DFT results

| formula | symmetry | case | functional | remark | result |
|---|---|---|---|---|---|
| ordered Ba₀.₅Sr₀.₅Tl₂Te₂ | P2/m, No. 10 | - | DFT-LDA | - | hole mass (harmonic mean over directions) 0.298 m_e |
| Ag3 Ga2 Te6 Tl1 | I-4, No. 82 | - | r²SCAN | - | elastic Debye temperature 166.9 K |
| C10H12Cl2AuN4O2 | P-1 | - | HSE06+D3(BJ) | doubtful: a missing or small moment may come from starting with too little spin, or none | calculated band gap 0.00 eV |
| Hf3Ti2Se9Te | P3m1 | -4.5% uniaxial strain along [11-20] | rev-vdW-DF2 | - | energy relative to the unstrained cell 16.60 meV/atom; uniaxial stress, positive in tension -4.923 GPa |
| Pd7 W1 | I4/mmm, No. 139 | at 3 GPa | EAM (force field) | - | volume 15.0 Å³ per atom |
| Ge2 H6 K1 Tl1 | Pm, No. 6 | - | DFT-LDA | - | volume 14.5 Å³ per atom |
| SrHfPb2O6 | F-43m | - | DFT-LDA | - | calculated band gap 2.85 eV |
| Ruddlesden–Popper Sr3V2O7 | I4/mmm | at 1.5 GPa | GGA-PBEsol | doubtful | volume 12.0 Å³ per atom |
| Bi1 Ge1 Li1 Se3 | P3m1, No. 156 | - | MS2 | - | electron effective mass 0.25 electron masses |
| O6 Te1 W1 | P4/mmm, No. 123 | - | r²SCAN | - | formation energy -1.57 eV per atom |
| Co1 Ta2 | I4/mcm, No. 140 | -2% biaxial strain in the (110) plane | EAM (force field) | - | energy relative to the unstrained cell 10.38 meV/atom; mean in-plane stress, positive in tension -5.427 GPa |
| In2Al4N3As3 | P3m1 | - | rMS-RPBEl | - | density of states within about 0.4 eV of the Fermi level 0.081 states/eV per atom |
| Al6 Co1 Cu3 | P3m1, No. 156 | - | WC | doubtful: it includes the strain energy of another functional's geometry | formation energy -0.30 eV per atom |
| α-CO | P213 | - | r²SCAN+rVV10 | - | volume 18.9 Å³ per atom |
| Nb2NiAl3 | P63/mmc | -1.2% biaxial strain in the (10-10) plane | MACE-MPA-0 (machine-learned potential) | - | volume 14.9 Å³ per atom |
| Cd1 Pb3 S4 | P4/mmm, No. 123 | P4/mmm order | sX-LDA | - | calculated band gap 0.39 eV |
| Cd1 Pb1 Se2 | P4/mmm, No. 123 | - | PET-OMat-S (machine-learned potential) | without LO-TO splitting | highest zone-center phonon 110 cm⁻¹ |
| Pb1 V2 | I4/mmm, No. 139 | - | RPA@r²SCAN | - | formation energy 0.15 eV per atom |
| C₁₀H₆Ga₂F₄N₄ | C2/m, No. 12 | - | HSE06+D3 | doubtful | hole mass (harmonic mean over directions) 2.890 m_e |
| Al1 Cr8 | I4/mmm, No. 139 | -1% uniaxial strain along [001] | GGA-PBEsol | - | density of states within about 0.2 eV of the Fermi level 0.704 states/eV per atom; energy relative to the unstrained cell 1.537 meV/atom; uniaxial stress, positive in tension -4.318 GPa |
| Co1 Ni2 Pt2 Ru3 | I4mm, No. 107 | - | MS0 | - | density of states within about 0.2 eV of the Fermi level 1.143 states/eV per atom; spin polarisation near the Fermi level -23.38 %; largest spin moment on one atom 1.672 μB |
| Co5 Ga6 V1 | Immm, No. 71 | +3% biaxial strain in the (010) plane | SevenNet-l3i5 (machine-learned potential) | - | energy relative to the unstrained cell 6.899 meV/atom; mean in-plane stress, positive in tension 3.235 GPa |
| Se8 V1 W3 | Pmm2, No. 25 | - | TASK | - | density of states within about 0.4 eV of the Fermi level 0.253 states/eV per atom |
| neptunium monotelluride (NpTe) | Pm-3m, No. 221 | - | PBEsol+D3(BJ) | - | elastic Debye temperature 236.3 K |